First-principles data

Cr<sub>6</sub>N<sub>2</sub>AsP (space group I-42m, tetragonal) by HSE06 (remark: doubtful) => mixing enthalpy with respect to I4/mcm Cr<sub>3</sub>NAs and I4/mcm Cr<sub>3</sub>NP -3.073 meV atom⁻¹